First-principles data

formula	symmetry	system	method	remark	result
Al7 N8 Sc1	Cm	In_Al, an ordered alloy, on the 2a site with 4 N neighbours at a mean 1.91 Å	HSE06	a charge may not be stable	E_ZPL (hole capture, initial charge -1) 5.17 eV; reorganisation energy λ for hole capture by a centre of charge -1 0.99 eV; mean phonon energy Eph for capture of a hole by the -1 charge state 65 meV; Huang–Rhys factor S (lower bound, hole capture, q = -1) 15.2; classical barrier height Eb for nonradiative h⁺ capture at q = -1 4.41 eV; photoluminescence peak energy for radiative recombination of a valence-band hole with the defect in charge state -1 4.18 eV
O-vacancy defect with NH added, near the a-HfO₂/a-InGaZn₄O₇ heterointerface	-	0.2 Å into the amorphous HfO2 from interface 1	HSE06	one site in one model; the glass itself may hold the carrier; the passivant doesn't stay bonded at the defect; includes a wider rearrangement of the stack; this method missed its lab check	+3/0 trap level above the valence band edge of amorphous InGaZn₄O₇ 1.96 eV
amorphous InGaZnO₄ quenched at 3 K/ps	-	O atom (bonded to 2 In, 1 Ga and 1 Zn; 3.32 Å from the defect) at interstitial H (charge -1; as H on metal; nearest metals In at 1.8 Å, Ga at 2.1 Å, Ga at 2.6 Å, Ga at 2.8 Å and Ga at 2.8 Å)	r2SCAN	such values missed their lab check; a learned potential made the glass; usually not the lowest form at this charge; includes a lasting rearrangement of the glass	C_Q(¹⁷O) -3.30 MHz; EFG asymmetry parameter η 0.73
β-Si₃N₄(0001) with 6.0 OH/nm² and 6.0 NH/nm²	-	reaction O-H* + RuCpEt(CO)2 → O-RuEt(CO)2* + CpH (RuCpEt(CO)2 = dicarbonyl(cyclopentadienyl)(ethyl)ruthenium), 1.50 nm² cell	rev-vdW-DF2//r2SCAN+rVV10	r2SCAN+rVV10 missed its lab check on barriers; the slab has a lower form	ΔE‡ (from the adsorbed state) 1.62 eV; saddle-point energy relative to the isolated reactants 1.04 eV
CH₃CH(CH₃)NC(CH₂)NCH(CH₃)CH₃* → CH₃CH(CH₃)NCCH₂* + CH₃CH(CH₃)N* on Si-terminated CoSi₂(111)	-	-	rev-vdW-DF2	not checked against measurements	energy change of the surface reaction, each species adsorbed on its own -0.08 eV
LiF (100)	-	ligand transfer F* + AlCl(CH3)2 → CH3* + AlFCl(CH3), which hands CH3 to a top Li atom (originally bonded to 5 F), 1.18 nm² cell	transition-state theory on RPBE//r2SCAN+rVV10	r2SCAN+rVV10 missed its lab check on barriers; a higher saddle may lie on the way; a lower path may exist; the products lie above the transition state	log10 of the reaction rate per free site (s⁻¹) from the gas at 1 Torr and 250 °C -19.4; log10 of the reaction rate per free site (s⁻¹) from the gas at 1 Torr and 350 °C -16.5; log10 of the kinetic constant in s⁻¹ for the adsorbed molecule passing over the barrier at 150 °C -15.7; log10 of the kinetic constant in s⁻¹ for the adsorbed molecule passing over the barrier at 250 °C -10.5; log10 of the kinetic constant in s⁻¹ for the adsorbed molecule passing over the barrier at 350 °C -7.0
polar orthorhombic HfO₂	Pca2₁	Ta_Hf, net spin 1 μB at charge 0 and 2 μB at charge -1	HISS	-	ΔQ (0/-1) 1.43 amu^½ Å; maximum atomic displacement between charge states 0 and -1 0.13 Å
gas-phase reaction [ZnMe(vinyl)]2 → 2 ZnMe(vinyl)	-	-	r2SCAN-D4//PBE0-D3(BJ)	not checked against measurements; the dimer is a loose pair	heat of dissociation at 298 K 34.3 kJ mol⁻¹
a-Zr₂Al₂O₇	-	reaction Al-O + H2O → Al-OH + H-O of one molecule with one Al-O bond, at one 1.82 Å bond picked as typical, with the attacked Al bonded to 5 O, and the leaving O to 1 Al and 2 Zr at angles of 108° and 136° to the bond, at the transition state	r2SCAN+rVV10	a learned potential made the glass; other bonds change too; the attacked bond doesn't fully break; a higher saddle may lie on the way	net charge on the attacked Al by Bader partitioning 2.50 e; net atomic charge of the leaving O from Bader analysis -1.42 e; atoms-in-molecules (AIM) net charge of the molecule's oxygen -1.42 e; transferred-H Bader charge 0.62 e
the gas-phase ion-pair formation e⁻ + Co(NO) → Co⁺ + NO⁻ + e⁻	-	-	B2GP-PLYP-D3(BJ)//ωB97X-D3(BJ)	not checked against measurements; a ground state's spin is unsure; lacks the spin-orbit correction	thermochemical threshold at 0 K 7.90 eV
Rh1 Si1 Ta1	Pnma	r2SCAN structure, axes b < a < c	LAK	-	G/A (ballistic) across (001) 0.131 ×10¹⁵ S/m²; G/A (ballistic) across (100) 0.128 ×10¹⁵ S/m²; G/A (ballistic) across (010) 0.159 ×10¹⁵ S/m²; G/A (ballistic) across (110) 0.149 ×10¹⁵ S/m²; G/A (ballistic) across (101) 0.126 ×10¹⁵ S/m²; G/A (ballistic) across (011) 0.154 ×10¹⁵ S/m²
aqueous etch step in which HF plus H₃O⁺ breaks the Si-O bond of Si(OH)₃-OH	-	3 further explicit waters, etchant at 1 mol/L, its parts already together, associative path	ωB97M-V/SMD//B3LYP-D4	this method missed its lab check	relative electronic energy of the pre-reactive complex (separated reactants set to zero) -42.9 kJ mol⁻¹; electronic energy of TS1 (Si–F bond formation and 3 H transfers) relative to the separated reactants -9.4 kJ mol⁻¹; ΔE_elec of the intermediate (adduct) vs. separated reactants -64.3 kJ mol⁻¹; ΔE_elec of the Si–O bond-breaking transition state TS2 vs. separated reactants -52.2 kJ mol⁻¹; Eel(product complex) − Eel(separated reactants) -75.9 kJ mol⁻¹
wurtzite-type Ga₀.₇₅Sc₀.₂₅N with indium substituted on 16.7% of the cation sites	-	stress-free, one quasi-random Ga28Sc12In8N48 cell, single domain	PBEsol	the same calculation in r2SCAN+rVV10 missed its lab check	d33 piezoelectric coefficient 10.1 pm/V; d31 piezoelectric coefficient -4.3 pm/V; d15 piezoelectric coefficient -4.2 pm/V; film piezoelectric modulus d33,f under substrate clamping, along c 6.08 pm/V
gas-phase ion-pair formation e⁻ + Rh(MeCp)(C4H6) → Rh(C4H6)⁺ + MeCp⁻ + e⁻	-	ligand: butadiene	r2SCAN-D4//ωB97X-D3(BJ)	not checked against measurements	thermochemical threshold at 0 K 9.02 eV
Ta	Im3̄m	one hydrogen atom captured by a single vacancy, vacancies in equilibrium, under 1 bar of H2, if no compound forms	RPBE on rescaled r2SCAN geometries	not checked against measurements	log₁₀ solubility of H (H/host atomic ratio) at 100 °C -33.6; log₁₀ solubility of H (H/host atomic ratio) at 400 °C -19.7; log₁₀ solubility of H (H/host atomic ratio) at 800 °C -13.2
gaseous BFBr⁺	-	singlet, cation of: bromofluoroboron	ωB97X-D3(BJ)	-	boron–fluorine distance 1.237 Å; boron–bromine distance 1.757 Å; ∠Br–B–F 180 deg
freestanding ZrO₂ membrane with (011) faces and 8 cation layers, derived from the polar oIII polymorph (Pca2_1)	-	polar axis c, with 1 H2O taken up on each face per 38 Å² cell	r2SCAN on r2SCAN+rVV10 geometries	not checked against measurements	bulk energy of the parent phase with respect to monoclinic P21/c bulk 50.0 meV per cation
single-silanol-terminated (101) surface of α-cristobalite SiO₂ with a hydroxyl density of 4.9 nm⁻²	-	etch step (*O)3Sn(OH) + HF(g) + H2O(g) → (*O)3SnF + H2O(g) + H2O(g) (HF replacing OH, with H2O as the proton's relay; Sn in place of the reacting Si atom), 1.63 nm² cell	HSE06-D3(BJ)//r2SCAN+rVV10 with a CCSD(T) cluster correction	r2SCAN+rVV10 missed its lab check on barriers; a barrierless path may exist; a higher saddle may lie on the way; a lower adsorbed state, with the proton already passed, may exist; the saddle covers only a later part of the step	intrinsic activation barrier (referenced to the adsorbed reactants) 0.18 eV; overall Ea (max. rise from any state to a later one, incl. desorption) 1.33 eV
amorphous phase of In-Ga-Zn-O with 3:1:1 cation stoichiometry	-	O atom (bonded to 1 Ga and 2 Zn; 2.68 Å from the defect) at an O vacancy (charge +2; the missing O was bonded to 1 In and 3 Zn; nearest metals Zn at 2.2 Å, Zn at 2.6 Å, In at 2.7 Å, Zn at 2.7 Å and Zn at 3.3 Å)	LAK on r2SCAN geometries	such values missed their lab check; a learned potential made the glass	C_Q(¹⁷O) -3.74 MHz
tetragonal (P42/nmc) Hf0.5Zr0.5O2	-	clamped to the polar phase's (011) plane at -2% biaxial strain, in its own lowest orientation, one quasi-random Hf16Zr16O64 cell	PBEsol	not checked against measurements	mean electronic dielectric constant 5.40
amorphous In₂O₃	-	O atom (bonded to 4 In; 3.28 Å from the defect) at interstitial H (charge -1; as a hydroxyl; nearest metals In at 2.5 Å, In at 2.5 Å, In at 2.6 Å, In at 2.8 Å and In at 2.8 Å)	LAK on r2SCAN geometries	such values missed their lab check; a learned potential made the glass; it may ionize in a larger cell; metals trap two of the electrons, and in HSE06 such forms are almost never as stable as charge +1; includes a lasting rearrangement of the glass	C_Q(¹⁷O) -2.23 MHz
isolated neutral Cl–Re diatomic system	-	lowest electronic state found, classical scattering by the repulsive part of the potential, by centre-of-mass energy	scalar-relativistic CCSD(T)	not checked against measurements	cross section for momentum transfer at an energy of 100 eV 4.10 Å²; cross section for momentum transfer at an energy of 300 eV 2.57 Å²; cross section for momentum transfer at an energy of 1000 eV 1.38 Å²; cross section for momentum transfer at an energy of 3000 eV 0.712 Å²
single Ir adatom atop a coherently strained Rh monolayer on Ir(111)	-	-	transition-state theory on r2SCAN+rVV10	not checked against measurements; the program warned about an electronic state; the added element's arrangement is assumed	single-path hopping rate in the most favorable direction at 25 °C 9.7e+07 s⁻¹; single-path hopping rate in the most favorable direction at 100 °C 7e+08 s⁻¹; single-path hopping rate in the most favorable direction at 250 °C 6.7e+09 s⁻¹; single-path hopping rate in the most favorable direction at 400 °C 2.3e+10 s⁻¹
gas-phase dissociative electron attachment e⁻ + Se(vinyl)2 → Se(vinyl)⁻ + C2H3	-	-	ωB97M-V//ωB97X-D3(BJ)	not checked against measurements	thermochemical threshold at 0 K 0.98 eV
electron-attachment-induced fragmentation of vapor-phase GeH₂(OH)₂ into GeH(OH)₂⁻ and neutral H	-	-	ωB97M-V//ωB97X-D3(BJ)	not checked against measurements	thermochemical threshold at 0 K 1.51 eV
the first transition state in the aqueous cleavage of the Si-Si bond of Si(OH)3-SiH3 (a cluster model of silicon) by OH⁻	-	2 further explicit waters, etchant at 1 mol/L, associative path; at this point: Si-O forms and H transfer	B3LYP-D4/C-PCM	-	internuclear distance of the scissile Si–Si bond to the leaving group 2.335 Å; magnitude of the unstable-mode frequency 170 cm⁻¹; forming Si–O bond distance 2.358 Å; angle θ between the incipient bond and the bond to the leaving group (LG) 78 deg
zinc-blende GaSb	F-43m	C on Sb's site, with the pure elements as reservoirs	rev-vdW-DF2 with HSE06 band edges	an unsure finite-size correction; not checked against measurements	ΔHf (EF = E_VBM + Eg/2) 1.92 eV; q minimizing the formation energy E_f(q) at EF = Eg/2 above the VBM -1 e
the aqueous cleavage of the Si-N bond of SiF3-NHSiH3 (a cluster model of silicon nitride) by F⁻	-	3 further explicit waters, etchant at 1 mol/L, associative path	PBE0-D3(BJ)/SMD//B3LYP-D4	this method missed its lab check	Gibbs free energy of the fourth transition state (Si-N bond cleavage) relative to the separated reactants at 25 °C -25.6 kJ mol⁻¹; free energy of the product complex with respect to the isolated reactants at 25 °C -46.4 kJ mol⁻¹
Cu	Fm3̄m	Cl_Cu-N_i pair, 108-site supercell, 2.69 Å apart, sharing no host neighbours, N beside 5 Cu	r2SCAN	not checked against measurements	binding energy (positive for attraction) 0.069 eV
gaseous Ru(EtCp)Et	-	name: ethyl(ethylcyclopentadienyl)ruthenium	r2SCAN-D4//ωB97X-D3(BJ)	not checked against measurements	first vertical ionization energy 6.57 eV; adiabatic IE 6.26 eV; EA_v 0.22 eV; AEA 0.49 eV; anion VDE 0.65 eV
Si₂₈B₆P₄O₇₅ glass (a borophosphosilicate with Si, B and P in the atomic proportions 14:3:2)	-	reaction B-O + H2 → B-H + H-O of one molecule with one B-O bond, at one 1.37 Å bond picked for a low transition state, with the attacked B bonded to 3 O, and the leaving O to 1 B and 1 Si at an angle of 129° to the bond, with the molecule beside it, before it reacts	r2SCAN+rVV10	the glass is a bond-switching model	distance between the attacked B and the leaving O 1.37 Å; B(attacked)–H(attacking, from the molecule) distance 2.16 Å; distance between the attacking H of the molecule and the transferred H 0.74 Å; r(leaving O···transferred H) 2.25 Å
5-layer stack of MoS2 in AbA CaC AcA BaB AbA stacking	-	sites lettered from the bottom, anions in capitals	optB86b-vdW	not checked against measurements	lattice parameter fixed to that of the isolated monolayer 3.161 Å; layer-layer binding energy per vdW interface 25.28 meV/Å²; change in electrostatic potential from the bottom vacuum to the top vacuum 118.2 mV; vertical electric polarisation P_2D (upwards taken as positive) 1.047 pC/m